Compound  Case  Functional  Remark  Shortest Si–Si bond [angstrom]  max. Si-Si bond distance [angstrom]  Si–Cl bond length to the adsorbate [angstrom]
Si(100)-p(2×2) (clean, buckled dimers)  surface Si atom (bonded to 3 Si, and to Cl of the adsorbate; 0.3 Å below the adsorbate-free surface's top heavy atom; one of 2 alike) beside reacted WCl5 (split into Cl3W (on Si) and 2 × Cl (on Si)), coverage = 0.85/nm2  r2SCAN+rVV10  other products may be lower  2.37  2.43  2.07